Computed values

Q: What does r²SCAN ΔSCF give for Mg on Zn's site next to interstitial O in InGaZnO4 (P2/m) (Ga and Zn ordered in rows, charge +2, atom: In with 6 O at 2.06 to 2.37 Å, 2.3 Å from the defect) (remark: such values missed their lab check, which had only other elements)?
A: The core-level In 3d binding-energy shift (relative to the same site in the perfect crystal) is 0.90 eV, the core-level In 3d binding-energy shift (relative to the mean over In's sites in the perfect crystal) is 0.88 eV, the initial-state part of the In 3d shift (relative to the same site in the perfect crystal) is 0.95 eV and the final-state (screening) part of the In 3d shift (relative to the same site in the perfect crystal) is -0.05 eV.